Within HSE06, an N vacancy near the interface, SiO₂ on Si₃N₄ (site in the amorphous Si₃N₄ film, 1.1 Å off interface 2, CN = 3 (Si)) (remark: one site in one model; shallow levels aren't counted; the defect moves or rebonds away from this site) is found to have a stable charge state at the VBM of amorphous Si₃N₄ of 1 e and a stable charge state at the CBM of amorphous Si₃N₄ of -1 e.